{"formula": "Hg3ZnSeTe3", "sg": "Pmm2", "xc": "SOGGA", "lowest ω_opt(Γ) (< 0 if imaginary) [cm⁻¹]": 20.11}
{"formula": "SiGe", "sg": "P3m1", "case": "+1.5% biaxial strain in the (0001) plane", "xc": "PBEsol", "lowest ω_opt(Γ) (< 0 if imaginary) [cm⁻¹]": 56.49}
{"formula": "ordered TaSi0.5Ge0.5", "sg": "P2/m", "xc": "PBEsol", "lowest ω_opt(Γ) (< 0 if imaginary) [cm⁻¹]": -85.68}
{"formula": "LaPdMnGe2", "sg": "I-4m2", "case": "-1% biaxial strain in the (110) plane", "xc": "PBEsol", "lowest ω_opt(Γ) (< 0 if imaginary) [cm⁻¹]": 72.18}
{"formula": "PbTe", "sg": "P42/mnm", "case": "lattice fixed to that of HgTe", "xc": "PET-MAD-S 1.6+D3(BJ) (machine-learned potential)", "lowest ω_opt(Γ) (< 0 if imaginary) [cm⁻¹]": -60.99}
{"formula": "MgTiPtIr", "sg": "F-43m", "xc": "SOGGA11", "lowest ω_opt(Γ) (< 0 if imaginary) [cm⁻¹]": 98.40}
{"formula": "gamma-Ni2SiO4", "case": "+1.6% biaxial (110) strain at constant perpendicular cell length", "xc": "Hartree-Fock", "lowest ω_opt(Γ) (< 0 if imaginary) [cm⁻¹]": 146.9}
{"formula": "MgZn3Se3Te", "sg": "P3m1", "case": "-0.5% (11-20) biaxial strain", "xc": "PBEsol", "lowest ω_opt(Γ) (< 0 if imaginary) [cm⁻¹]": 36.85}